Computed values

GeBi2Se2Te2 (space group R-3m) | MACE-MPA-0 (machine-learned potential) (remark: doubtful: it includes the strain energy of another functional's geometry) | E_form 0.0 eV per atom
CoNiSi2Sb2 (space group #160) | MACE-MPA-0 (machine-learned potential) | E_form -0.1 eV per atom
AuAlSe2 (space group #156) | RPBE+D3 (remark: doubtful: it includes the strain energy of another functional's geometry) | E_form -0.3 eV per atom
ScInGa2O6 (space group #164) | r2SCAN (remark: doubtful: it includes the strain energy of another functional's geometry) | E_form -2.5 eV per atom